Computed values

CrCuBaAs2 [I-4m2]
functional: PET-OMat-S (machine-learned potential)
K0: 54 GPa